Computed values

r2SCAN run on orthorhombic WSO2 (space group Cmmm, No. 65) finished: D(E) averaged from about 0.4 eV below to about 0.4 eV above EF = 0.253 states/eV per atom
r²SCAN+rVV10 run on tetragonal PtPdNi2Si2 (space group P4mm, No. 99), Cu substituting for Ni, 1-in-8 replacement finished: D(E) averaged from about 0.4 eV below to about 0.4 eV above EF = 0.258 states/eV per atom
HSE06 run on tetragonal Sc4AsS3 (space group I4/mmm, No. 139), neutral missing Sc atom (next to 1 As and 5 S), periodic cell with 32 atoms finished: D(E) averaged from about 0.4 eV below to about 0.4 eV above EF = 0.336 states/eV per atom
HSE06 run on orthorhombic NbW2MoTe8 (space group Pmm2, No. 25) (remark: doubtful: the average over energy may be far from the value at the Fermi level itself, and can even change the other way) finished: D(E) averaged from about 0.4 eV below to about 0.4 eV above EF = 0.223 states/eV per atom
SCAN run on rhombohedral Th3Pt4 (space group R-3, No. 148) finished: D(E) averaged from about 0.4 eV below to about 0.4 eV above EF = 0.617 states/eV per atom
r2SCAN run on rhombohedral YPdAu4 (space group R3m, No. 160), Li substituting for Au (6-fold site), 1-in-16 replacement finished: D(E) averaged from about 0.4 eV below to about 0.4 eV above EF = 0.382 states/eV per atom
PBEsol run on D019 MoIr3 finished: D(E) averaged from about 0.4 eV below to about 0.4 eV above EF = 0.622 states/eV per atom
HSE06 run on cubic Mg7TiH16 (space group Fm-3m, No. 225), neutral native Ti interstitial, periodic cell with 24 atoms finished: D(E) averaged from about 0.4 eV below to about 0.4 eV above EF = 0.070 states/eV per atom, M_tot per cell = 1.991 μB, maximum atom-resolved spin moment = 0.631 μB
r2SCAN run on tetragonal Pt4GaSn (space group P4/mmm, No. 123), Zn substituting for Ga, 1-in-4 replacement finished: D(E) averaged from about 0.4 eV below to about 0.4 eV above EF = 0.332 states/eV per atom
PBEsol run on rhombohedral ScMo2Fe9 (space group R-3m, No. 166), neutral missing Fe atom (7-fold site), periodic cell with 36 atoms finished: D(E) averaged from about 0.4 eV below to about 0.4 eV above EF = 1.240 states/eV per atom, spin polarization near the Fermi level = 0.54 %, M_tot per cell = 26.2 μB, maximum atom-resolved spin moment = 1.837 μB
r2SCAN run on orthorhombic Ti3Fe (space group Cmcm, No. 63) finished: D(E) averaged from about 0.4 eV below to about 0.4 eV above EF = 1.209 states/eV per atom
HSE03+SOC run on triclinic MgZr6N (space group P-1, No. 2), Hf substituting for Zr (14-fold site), 1-in-18 replacement finished: D(E) averaged from about 0.4 eV below to about 0.4 eV above EF = 0.739 states/eV per atom